Calculated properties

## Sc2AgSn (space group Fm-3m)
r2SCAN meta-GGA results
Sc 3d contribution to N(EF) in states per eV per Sc atom: 0.78
Ag 4d contribution to N(EF) in states per eV per Ag atom: 0.042
Sn 5s contribution to N(EF) in states per eV per Sn atom: 0.014
Sn 5p contribution to N(EF) in states per eV per Sn atom: 0.081

## ScHfGe2 (space group Amm2)
r2SCAN meta-GGA results
Sc 3d contribution to N(EF) in states per eV per Sc atom: 0.53
Hf 5d contribution to N(EF) in states per eV per Hf atom: 0.56
Ge 4s contribution to N(EF) in states per eV per Ge atom: 0.007
Ge 4p contribution to N(EF) in states per eV per Ge atom: 0.089

## Mn2Ni9As (space group P4/mmm)
r2SCAN meta-GGA results
Mn 3d contribution to N(EF) in states per eV per Mn atom: 0.20
Ni 3d contribution to N(EF) in states per eV per Ni atom: 0.54
As 4s contribution to N(EF) in states per eV per As atom: 0.035
As 4p contribution to N(EF) in states per eV per As atom: 0.33

## Pr2Co2SiC (space group Immm)
r2SCAN meta-GGA results
Pr 5d contribution to N(EF) in states per eV per Pr atom: 0.39
Co 3d contribution to N(EF) in states per eV per Co atom: 0.45
Si 3p contribution to N(EF) in states per eV per Si atom: 0.22
C 2p contribution to N(EF) in states per eV per C atom: 0.20

## Sr2NiCu3As4 (space group P-4m2)
r2SCAN meta-GGA results
Sr 4d contribution to N(EF) in states per eV per Sr atom: 0.24
Ni 3d contribution to N(EF) in states per eV per Ni atom: 1.19
Cu 3d contribution to N(EF) in states per eV per Cu atom: 0.18
As 4s contribution to N(EF) in states per eV per As atom: 0.036
As 4p contribution to N(EF) in states per eV per As atom: 0.50

## ZrIr4Zn2Sn (space group P4/mmm)
r2SCAN meta-GGA results
Zr 4d contribution to N(EF) in states per eV per Zr atom: 0.13
Ir 5d contribution to N(EF) in states per eV per Ir atom: 0.25
Zn 3d contribution to N(EF) in states per eV per Zn atom: 0.009
Sn 5s contribution to N(EF) in states per eV per Sn atom: 0.038
Sn 5p contribution to N(EF) in states per eV per Sn atom: 0.091

## YRh2Ga3 (space group P6/mmm)
r2SCAN meta-GGA results
Y 4d contribution to N(EF) in states per eV per Y atom: 0.79
Rh 4d contribution to N(EF) in states per eV per Rh atom: 0.51
Ga 4s contribution to N(EF) in states per eV per Ga atom: 0.023
Ga 4p contribution to N(EF) in states per eV per Ga atom: 0.44

## ScCu4Zn8 (space group I4/mmm)
r2SCAN meta-GGA results
Sc 3d contribution to N(EF) in states per eV per Sc atom: 1.71
Cu 3d contribution to N(EF) in states per eV per Cu atom: 0.11
Zn 3d contribution to N(EF) in states per eV per Zn atom: 0.009

## Mg5PdPb (space group P4/mmm)
r2SCAN meta-GGA results
Pd 4d contribution to N(EF) in states per eV per Pd atom: 0.062
Pb 6s contribution to N(EF) in states per eV per Pb atom: 0.031
Pb 6p contribution to N(EF) in states per eV per Pb atom: 0.36

## Hf2FeB2 (space group P4/mbm)
r2SCAN meta-GGA results
Hf 5d contribution to N(EF) in states per eV per Hf atom: 0.37
Fe 3d contribution to N(EF) in states per eV per Fe atom: 0.55
B 2p contribution to N(EF) in states per eV per B atom: 0.11

## CsNiUTe3 (space group Cmcm)
r2SCAN+rVV10 results
Ni 3d contribution to N(EF) in states per eV per Ni atom: 0.56
U 6d contribution to N(EF) in states per eV per U atom: 0.11
U 5f contribution to N(EF) in states per eV per U atom: 0.66
Te 5s contribution to N(EF) in states per eV per Te atom: 0.002
Te 5p contribution to N(EF) in states per eV per Te atom: 0.098

## Ca6Pd2Bi (space group Immm)
r2SCAN meta-GGA results
Ca 3d contribution to N(EF) in states per eV per Ca atom: 0.48
Pd 4d contribution to N(EF) in states per eV per Pd atom: 0.13
Bi 6s contribution to N(EF) in states per eV per Bi atom: 0.013
Bi 6p contribution to N(EF) in states per eV per Bi atom: 0.28